First-principles data

formula	space group	system	theory	remark	result
(110)-oriented Fe2AlSi surface	P4/mmm	3.9 Å film	PBEsol	-	work function 4.73 eV
Zr2Ir2SiGe	Pmn21	-	r²SCAN+rVV10	-	calculated band gap 0.00 eV
PbCdSe2	C2/m	-	HSE06	-	calculated widest DOS gap near the Fermi level E_F 0.818 eV; calculated HOMO-LUMO energy gap ΔE_HL 0.818 eV
SrCaAs2P4	P1	-	r2SCAN	-	mean atomic volume 22.7 Å³ per atom
CaF2-type platinum dialuminide	-	Mn_Al, 1 in 16	vdW-DF-C09	-	density of states within about 0.4 eV of the Fermi energy 0.423 states/eV per atom; spin polarization near the Fermi level -7.66 %; net spin magnetisation per cell 3.893 Bohr magnetons; maximum atom-resolved spin moment 3.852 Bohr magnetons
(100)-oriented CoGa2Al6 surface	Immm	8.2 Å film	LDA	-	work function 4.50 eV
ScTi2Ru3	P4/mmm	-	r2SCAN	-	mean atomic volume 15.0 Å³ per atom
MgLa2ZrO6	P21/c	(010) surface, 8.6 Å film	r²SCAN+D3(BJ)	-	E_vac − E_VBM 5.82 eV
(001)-oriented Ti8Al surface	I4/mmm	5.9 Å film	r2SCAN	-	work function 3.83 eV
Fe2CoPt3Ni2	Pmmm	V_Ni^× (next to 4 Co, 4 Fe and 4 Pt), 32-atom cell, from the pure elements	MACE-MPA-0 (machine-learned potential)	-	E_form 1.70 eV
NaIn3	Pm-3m	V_In^×, 32-atom cell	LDA	-	density of states within about 0.4 eV of the Fermi energy 0.409 states/eV per atom
Sc5In3N8	Fmm2	neutral N vacancy (site 2 of 4), 32-atom cell, from the pure elements	r2SCAN	-	E_form 3.45 eV
(110)-oriented AgAuPdSn surface	F-43m	9.2 Å film	HISS	-	calculated band gap 0.00 eV
Zn3SeTe2	Cc	(010) surface, 6.3 Å film	r2SCAN	-	conduction band minimum below the vacuum level 3.52 eV
Co3Pt4Ni	I4/mmm	-	HISS	doubtful: the run may have ended in a false, metastable or unconverged electronic or spin state	magnetic moment 1.17 μB/atom
Pb3Se2S	Cmcm	-	PBEsol	-	B_0 53 GPa
Nb5CrCN5	Pm	Hf substituting for Nb (site 2 of 5), 1 in 10	PBEsol	not the ground state	ΔE_sub -1.10 eV
AuBi	-	(110)-oriented slab, about 10 Å thick, with Pd for the outermost Au	HSE06	-	calculated band gap 0.00 eV
Na2ScTlCl6	R3	Cl_i^×, 40-atom cell	PBEsol	-	net spin magnetisation per cell 1 Bohr magnetons; maximum atom-resolved spin moment 0.241 Bohr magnetons
(110)-oriented InAl5 surface	P4/mmm	4.2 Å film	r²SCAN+rVV10	-	work function 4.42 eV
Ti3Ag3S8	R-3m	V_Ag^× (6-fold site), 28-atom cell	r2SCAN	-	mean outward relaxation of the nearest neighbours around the defect 0.111 angstrom; maximum displacement of a host atom from its unrelaxed position 0.117 angstrom
BaPdZnAl	R3m	-	MS1	-	density of states within about 0.4 eV of the Fermi energy 0.667 states/eV per atom
ZrNb2Mo2	-	(001)-oriented slab, about 9 Å thick (on the ordered crystal's own axes), with W for the outermost Mo	LDA	-	density of states within about 0.2 eV of the Fermi energy 1.138 states/eV per atom
Mo7Ni	Im-3m	V_Mo^× (next to 8 Mo), 32-atom cell, Mo-rich	LDA	doubtful: it includes the strain energy of another functional's geometry	E_form 3.30 eV
(110)-oriented Cs2TaF2Br4 surface	C2/m	6.1 Å film	WC	doubtful: it includes the strain energy of another functional's geometry	surface energy σ 0.08 J m-2
KCrSeTe	R3m	-	PBEsol+DMFT	-	maximum PM-phase persistent d-shell moment 3.383 Bohr magnetons; maximum short-time (τ = 0) d-shell moment 3.573 Bohr magnetons
Mg6ZnGa	C2/m	Ga_Zn^×, 32-atom cell	r2SCAN	-	mean outward relaxation of the nearest neighbours around the defect 0.023 angstrom; maximum displacement of a host atom from its unrelaxed position 0.027 angstrom
InGa5N3As3	P3m1	Si_N (site 1 of 3), 1 in 12	MS1	doubtful: the moment doesn't fit the electron count, so bands are partly filled on this k-mesh	net spin magnetisation per cell 0.877 Bohr magnetons; maximum atom-resolved spin moment 0.089 Bohr magnetons
TaFeRhZn	F-43m	-	MACE-MPA-0 (machine-learned potential)	-	B_0 223 GPa
In5AlN3P3	P3m1	In_P^× (site 3 of 3), 36-atom cell, from the pure elements	SevenNet-0 (machine-learned potential)	-	E_form 2.50 eV
U2PtC2	I4/mmm	La_U, 1 in 10	LDA	-	density of states within about 0.4 eV of the Fermi energy 1.859 states/eV per atom; spin polarization near the Fermi level 41.11 %; net spin magnetisation per cell 8.439 Bohr magnetons; maximum atom-resolved spin moment 0.791 Bohr magnetons
SnZnSSe	P3m1	nanosheet, 1 layer	HSE06+BSE	-	binding energy E_b of the lowest-energy direct exciton 0.601 eV; first bright exciton energy E_X 2.081 eV